Computed values

[G0W0@ωB97X-D3(BJ)//ωB97X-D3(BJ)] gaseous BF3(NHMe2), name: (dimethylamine)trifluoroboron: ionisation energy of occupied level 1, counted from the highest, degenerate levels grouped = 12.7 eV, ionisation energy of occupied level 2, counted from the highest, degenerate levels grouped = 13.6 eV, ionisation energy of occupied level 3, counted from the highest, degenerate levels grouped = 14.1 eV, ionisation energy of occupied level 4, counted from the highest, degenerate levels grouped = 14.7 eV, ionisation energy of occupied level 5, counted from the highest, degenerate levels grouped = 14.7 eV, ionisation energy of occupied level 6, counted from the highest, degenerate levels grouped = 14.9 eV
[G0W0@ωB97X-D3(BJ)//ωB97X-D3(BJ)] gaseous InHF2, name: difluorohydridoindium: ionisation energy of occupied level 1, counted from the highest, degenerate levels grouped = 12.9 eV
[G0W0@ωB97X-D3(BJ)//ωB97X-D3(BJ)] gaseous PH2Me, name: methylphosphine: ionisation energy of occupied level 1, counted from the highest, degenerate levels grouped = 9.8 eV, ionisation energy of occupied level 2, counted from the highest, degenerate levels grouped = 12.7 eV, ionisation energy of occupied level 3, counted from the highest, degenerate levels grouped = 13.0 eV, ionisation energy of occupied level 4, counted from the highest, degenerate levels grouped = 15.0 eV, ionisation energy of occupied level 5, counted from the highest, degenerate levels grouped = 19.6 eV
[G0W0@ωB97X-D3(BJ)//ωB97X-D3(BJ)] gaseous NiHBr, name: bromohydridonickel (remark: not checked against measurements): ionisation energy of occupied level 1, counted from the highest, degenerate levels grouped = 10.4 eV, ionisation energy of occupied level 2, counted from the highest, degenerate levels grouped = 10.6 eV, ionisation energy of occupied level 3, counted from the highest, degenerate levels grouped = 10.6 eV, ionisation energy of occupied level 4, counted from the highest, degenerate levels grouped = 11.1 eV, ionisation energy of occupied level 5, counted from the highest, degenerate levels grouped = 11.3 eV, ionisation energy of occupied level 6, counted from the highest, degenerate levels grouped = 12.2 eV
[G0W0@ωB97X-D3(BJ)//ωB97X-D3(BJ)] gaseous (CH2SiH2)3, name: 1,3,5-trisilacyclohexane: ionisation energy of occupied level 1, counted from the highest, degenerate levels grouped = 10.6 eV, ionisation energy of occupied level 2, counted from the highest, degenerate levels grouped = 11.2 eV, ionisation energy of occupied level 3, counted from the highest, degenerate levels grouped = 11.7 eV, ionisation energy of occupied level 4, counted from the highest, degenerate levels grouped = 12.5 eV, ionisation energy of occupied level 5, counted from the highest, degenerate levels grouped = 13.7 eV, ionisation energy of occupied level 6, counted from the highest, degenerate levels grouped = 14.3 eV
[G0W0@ωB97X-D3(BJ)//ωB97X-D3(BJ)] gaseous Ti(OEt)2, name: diethoxotitanium (remark: not checked against measurements): ionisation energy of occupied level 1, counted from the highest, degenerate levels grouped = 6.5 eV, ionisation energy of occupied level 2, counted from the highest, degenerate levels grouped = 7.7 eV, ionisation energy of occupied level 3, counted from the highest, degenerate levels grouped = 10.1 eV, ionisation energy of occupied level 4, counted from the highest, degenerate levels grouped = 10.5 eV, ionisation energy of occupied level 5, counted from the highest, degenerate levels grouped = 13.2 eV, ionisation energy of occupied level 6, counted from the highest, degenerate levels grouped = 13.2 eV
[G0W0@ωB97X-D3(BJ)//ωB97X-D3(BJ)] gaseous ZnMe(CH2Ph), name: (benzyl)(methyl)zinc: ionisation energy of occupied level 1, counted from the highest, degenerate levels grouped = 8.0 eV
[G0W0@ωB97X-D3(BJ)//ωB97X-D3(BJ)] gaseous SeOF4, name: tetrafluorooxoselenium: ionisation energy of occupied level 1, counted from the highest, degenerate levels grouped = 13.5 eV, ionisation energy of occupied level 2, counted from the highest, degenerate levels grouped = 14.1 eV, ionisation energy of occupied level 3, counted from the highest, degenerate levels grouped = 15.9 eV, ionisation energy of occupied level 4, counted from the highest, degenerate levels grouped = 16.0 eV, ionisation energy of occupied level 5, counted from the highest, degenerate levels grouped = 16.5 eV, ionisation energy of occupied level 6, counted from the highest, degenerate levels grouped = 17.8 eV